HSE06+D3(BJ) predicts that 1T-PtSe2 (space group P-3m1, No. 164) (+1% uniaxial strain along [11-20]) has an electronic density of states near the Fermi level (within about 0.2 eV) of 0.081 states/eV per atom.

DFT-LDA gives AgRhGeS4 (space group Imma) (remark: doubtful: it includes the strain energy of another functional's geometry) an E_form of -0.64 eV per atom.

GGA-PBEsol predicts that AgCu2SbTe4 (space group I-42m, No. 121) has a frequency of the lowest Γ-point optical mode (negative values denote imaginary frequencies) of 39.03 cm^-1.

PBEsol+SOC gives TiZnAl (space group P63/mmc, No. 194) (remark: doubtful) an electronic density of states near the Fermi level (within about 0.2 eV) of 0.518 states/eV per atom.

GAM gives Ir3Pt2Ag (space group Cm) (remark: doubtful: it includes the strain energy of another functional's geometry) an E_form of 0.21 eV per atom.

SOGGA gives CdHg3S4 (space group I-42m, No. 121) a cell volume per atom of 25.0 Å3/atom.

HSE06 hybrid DFT gives Mg4Be3S6Se (space group R3m, No. 160) a cell volume per atom of 19.3 Å3/atom.

MACE-MPA-0 (machine-learned potential) predicts that MoIrCo5Al (space group Amm2, No. 38) (-1% biaxial strain in the (100) plane) has a cell volume per atom of 11.9 Å3/atom.

mBJ gives Cd3HgS4 (space group Amm2, No. 38) (+0.75% biaxial strain in the (010) plane) a threshold energy for strong absorption (10 per micrometer) of 3.090 eV, a spectral reflectance at 589 nm of 17.44 %, a refractive index at 589 nm of 2.433, an optical constant k at λ = 589 nm of 0.042, a refractive index at 193 nm of 2.173 and an optical constant k at λ = 193 nm of 1.138.

PET-OMat-S (machine-learned potential) predicts that MnBGe (space group P21/m, No. 11) has a frequency of the lowest Γ-point optical mode (negative values denote imaginary frequencies) of 131.8 cm^-1.

r2SCAN+rVV10 predicts that C5FeSe5 (space group C2/c, No. 15) (+1% biaxial strain in the (100) plane) has a lattice constant a of 13.48 angstrom, a cell length b of 7.759 angstrom, a unit-cell edge length c of 11.47 angstrom, a crystallographic density Dx of 3.114 g/cm3, an avg. NN distance rNN of 1.692 angstrom and a minimum distance from C to its nearest neighbors of 1.681 angstrom.

r2SCAN meta-GGA predicts that CuGaCl4 (space group I-4, No. 82) has a conduction-band effective mass of 0.52 m₀.

DD-r2SCANH gives GaAlSe2 (space group P-6m2, No. 187) (-1% biaxial strain in the (0001) plane) a computed bandgap energy of 2.35 eV.

HSE06 hybrid DFT predicts that Sc2NiGaO6 (space group R3, No. 146) (on the lattice of Sc2NiAlO6) has a total magnetic moment per atom of 0.10 μB/atom.

HSE06 hybrid DFT gives HfZrW4Mo2C6 (space group Pm, No. 6) a computed bandgap energy of 0.00 eV.

HSE06 hybrid DFT predicts that M'-YTaO4 (space group P2/c, No. 13) (+2.4% shear strain between [100] and [010]) has an avg. NN distance rNN of 1.970 angstrom, a minimum distance from Ta to its nearest neighbors of 1.863 angstrom and a distance from tantalum to the furthest atom in its first coordination sphere of 2.215 angstrom.